Calculated properties

In4Te4SeS (P3m1) by r2SCAN+rVV10, averaged at 300 K → average hole effective mass 1.52 m0
LiCaSb (Pnma) by r2SCAN, averaged at 300 K → average hole effective mass 0.29 m0
MgZnO2 (Pna21) by r2SCAN, averaged at 300 K → average hole effective mass 3.87 m0
CaMg4Sb2Te2 (R-3m) by r2SCAN, averaged at 300 K → average hole effective mass 0.95 m0
AgYS2 (Fd-3m) by r2SCAN, averaged at 300 K → average hole effective mass 0.683 m0
Mg4O3(CN2) (R-3m) by r2SCAN, averaged at 300 K → average hole effective mass 2.74 m0
TiGeTe6 (C2/m) by r2SCAN+D4, averaged at 300 K → average hole effective mass 0.33 m0
BiIn3O6 (R3) by r2SCAN, averaged at 300 K → average hole effective mass 2.63 m0
rosiaite-type calcium metaantimonate by r2SCAN, averaged at 300 K → average hole effective mass 4.70 m0
TlCdBO3 (P213) by a calculation of effective masses (r2SCAN on HSE06's structure, without spin-orbit coupling) → average hole effective mass 3.80 m0, electron effective mass for density of states calculations 10.08 m0, electron effective mass in the lightest direction 2.19 m0, heaviest principal electron mass 2.19 m0, vertical energy gap from the conduction band edge to the next band up 0.00 eV, valence-band DOS effective mass 13.36 m0
MgTe (P63/mmc) by r2SCAN+rVV10, averaged at 300 K → average hole effective mass 0.36 m0
InHfS3Cl (Pmma) by r2SCAN+rVV10, averaged at 300 K → average hole effective mass 0.52 m0
PtO2 (platinum(IV) oxide) (R-3m) by r2SCAN+rVV10, averaged at 300 K → average hole effective mass 3.188 m0
Ga2AsS2 (P-3m1) by r2SCAN+rVV10, averaged at 300 K → average hole effective mass 0.71 m0
Ba2PtTiO6 (Fm-3m) by a calculation of effective masses (r2SCAN on HSE06's structure, without spin-orbit coupling) → average hole effective mass 2.507 m0, electron effective mass for density of states calculations 3.822 m0, electron effective mass in the lightest direction 0.41 m0, heaviest principal electron mass 0.41 m0, vertical energy gap from the conduction band edge to the next band up 0.00 eV, valence-band DOS effective mass 11.025 m0
AgAuCl2 (C2/m) by r2SCAN, averaged at 300 K → average hole effective mass 1.30 m0
Li2Hg2AlP3 (Imm2) by r2SCAN, averaged at 300 K → average hole effective mass 0.29 m0
InBr (indium(I) bromide) (Pm-3m) by r2SCAN+rVV10, averaged at 300 K → average hole effective mass 0.27 m0
zinc-blende manganese(II) selenide (F-43m) by r2SCAN+rVV10, averaged at 300 K → average hole effective mass 4.14 m0
Li2O2 (lithium peroxide) (P-62m) by r2SCAN, averaged at 300 K → average hole effective mass 2.27 m0
CaCdO2 (R-3m) by r2SCAN, averaged at 300 K → average hole effective mass 1.087 m0
Nb2O5 (C2) by r2SCAN, averaged at 300 K → average hole effective mass 1.17 m0
Na3Ag3P2 (R-3m) by r2SCAN+rVV10, averaged at 300 K → average hole effective mass 0.54 m0
CaIn2P2 (P-3m1) by r2SCAN, averaged at 300 K → average hole effective mass 0.27 m0